Calculated properties

gaseous SiI2⁺, doublet, cation of: diiodosilylene | ωB97X-D3(BJ) | zero-point energy 0.058 eV
gaseous SiMe2(NEtMe)⁻, singlet, anion of: (ethylmethylamido)dimethylsilicon | ωB97X-D3(BJ) | zero-point energy 4.970 eV
gaseous C2F5CN⁻, doublet, much stretched, anion of: pentafluoropropionitrile | ωB97X-D3(BJ) | zero-point energy 0.865 eV
gaseous Sn(iPr)(NMe2)3⁺, doublet, cation of: tris(dimethylamido)(isopropyl)tin | ωB97X-D3(BJ) | zero-point energy 9.251 eV
gaseous SiH2(NMe2)2, name: bis(dimethylamino)silane | ωB97X-D3(BJ) | zero-point energy 5.003 eV
gaseous SnCl(NH2)3⁺, doublet, cation of: triamidochlorotin | ωB97X-D3(BJ) | zero-point energy 2.077 eV
gaseous TiCl2(OMe)2, name: dichlorodimethoxotitanium | ωB97X-D3(BJ) | zero-point energy 2.369 eV
gaseous FeI2⁻, quartet, anion of: iron diiodide | ωB97X-D3(BJ) | zero-point energy 0.035 eV
gaseous SiCl(NMe2)⁻, doublet, anion of: chloro(dimethylamido)silicon | ωB97X-D3(BJ) | zero-point energy 2.258 eV
gaseous ZnH(OtBu)⁻, doublet, anion of: (tert-butoxo)hydridozinc | ωB97X-D3(BJ) (remark: the ion is at best metastable) | zero-point energy 3.522 eV
gaseous XeF4⁻, doublet, anion of: xenon tetrafluoride | ωB97X-D3(BJ) | zero-point energy 0.139 eV | lowest harmonic wavenumber 22 cm-1 | highest harmonic wavenumber 535 cm-1
gaseous BF(OH), name: fluoro(hydroxo)boron | ωB97X-D3(BJ) | zero-point energy 0.529 eV
gaseous ZrMeCl3⁻, doublet, anion of: trichloro(methyl)zirconium | ωB97X-D3(BJ) | zero-point energy 1.008 eV | lowest harmonic wavenumber 64 cm-1 | highest harmonic wavenumber 3098 cm-1
gaseous AsH2Et⁺, doublet, cation of: ethylarsine | ωB97X-D3(BJ) | zero-point energy 2.223 eV
gaseous HfFCl2⁺, singlet, cation of: dichlorofluorohafnium | ωB97X-D3(BJ) | zero-point energy 0.124 eV
gaseous HfCl2(NH2), name: amidodichlorohafnium | ωB97X-D3(BJ) | zero-point energy 0.724 eV | lowest harmonic wavenumber 55 cm-1 | highest harmonic wavenumber 3647 cm-1
gaseous GaCl3(AsH3)⁺, doublet, in loosely held pieces, cation of: (arsine)trichlorogallium | ωB97X-D3(BJ) (remark: DFT may falsely share the charge between the ion's pieces) | zero-point energy 0.771 eV | lowest harmonic wavenumber 32 cm-1 | highest harmonic wavenumber 2404 cm-1
gaseous Bi(SiH3)⁺, doublet, cation of: (silyl)bismuth | ωB97X-D3(BJ) | zero-point energy 0.653 eV | lowest harmonic wavenumber 255 cm-1 | highest harmonic wavenumber 2313 cm-1
gaseous SiPhCl2, name: dichloro(phenyl)silicon | ωB97X-D3(BJ) | zero-point energy 2.604 eV
gaseous MoH2Cl4, name: tetrachlorodihydridomolybdenum | ωB97X-D3(BJ) (remark: the neutral has a lower form) | zero-point energy 0.605 eV | lowest harmonic wavenumber 94 cm-1 | highest harmonic wavenumber 2196 cm-1
gaseous TeCl(NCO)⁺, doublet, cation of: chloro(isocyanato)tellurium | ωB97X-D3(BJ) | zero-point energy 0.398 eV | lowest harmonic wavenumber 68 cm-1 | highest harmonic wavenumber 2356 cm-1
gaseous WO2S⁻, doublet, anion of: dioxosulfidotungsten | ωB97X-D3(BJ) | zero-point energy 0.187 eV
gaseous CH2SiMe3, name: trimethylsilylmethyl radical | ωB97X-D3(BJ) | zero-point energy 3.655 eV
gaseous SnF(NH2), name: amidofluorotin | ωB97X-D3(BJ) | zero-point energy 0.726 eV | lowest harmonic wavenumber 197 cm-1 | highest harmonic wavenumber 3700 cm-1